Simulation summary

[PBEsol on HSE06 geometries] monoclinic HfO2 (space group P21/c), Ba on Hf's site next to a vacancy of O, charge -3, spin 1/2, on the O site with 3 Hf at a mean 2.08 Å, about C1 symmetry, nucleus: Ba with 7 O at 2.39 to 3.08 Å, part of the defect, 3.39 Å from the atom with the most spin: e²qQ/h of ¹³⁷Ba = -114 MHz, Voronoi spin population of the atom = 0.033 electrons